HISS run on potassium tetraiodoaurate(III) (KAuI4) in P2_1/c, (0 0 1) surface, 20.3 Å thin film finished: CBM depth below vacuum = 4.89 eV
DFT (PBEsol) run on AgZn2MnS4 in I-42m, Se-on-S substitution, 1-in-16 replacement finished: DOS within ~0.4 eV of E_F = 0.278 states/eV per atom, spin polarization near the Fermi level = 99.12 %, total spin magnetic moment of the cell = 16 μ_B, largest local spin magnetic moment μ_spin = 3.598 μ_B
r2SCAN+D3(BJ) run on Ba5O4 in I4/m finished: E_f = -2.45 eV atom⁻¹
r2SCAN meta-GGA run on Au3Al3Se5S in Cm finished: incompressibility = 72 GPa
BEEF-vdW run on V7Pt in Im-3m finished: DOS within ~0.4 eV of E_F = 1.199 states/eV per atom
PET-MAD-S 1.6 (machine-learned potential) run on La3Rh2AgIn3 in P-62m finished: incompressibility = 75 GPa
DFT (PBEsol) run on Cd2Zn3S2Se3 in Imm2, neutral Zn self-interstitial, 30 atoms/cell finished: theoretical energy of the lowest unoccupied state relative to the highest occupied state = 0.000 eV
DFT (PBEsol) run on YCo2BGe in I4mm finished: DOS within ~0.2 eV of E_F = 0.470 states/eV per atom, arithmetic mean of the Voigt and Reuss shear moduli = 98.85 GPa, E_Hill = 241.6 GPa, elastic constant C11 = 294.1 GPa, elastic constant C12 = 112.9 GPa, elastic constant C13 = 99.97 GPa
HSE06 hybrid DFT run on Mo2SSe2Te in R3m, Sb-on-Se substitution (site 2 of 2), 1-in-8 replacement finished: theoretical maximum gap around the Fermi energy = 0.336 eV, theoretical energy of the lowest unoccupied state relative to the highest occupied state = 0.000 eV
DFT (PBEsol) run on HfZrTiN3 in P2/m, neutral Zr-on-Ti antisite defect (site 2 of 2), 24 atoms/cell finished: DOS within ~0.4 eV of E_F = 0.331 states/eV per atom
HISS run on Mo2CrRuN4 (10-10) in P-3m1, 4.9 Å thin film finished: theoretical E_g = 0.00 eV
r2SCAN meta-GGA run on 6R-calcium disilicide (11-20), 7.7 Å thin film finished: average nearest-neighbour interatomic distance = 2.521 Å, separation of the film's two opposite outermost atomic planes = 6.273 Å, closest atom–atom distance = 2.271 Å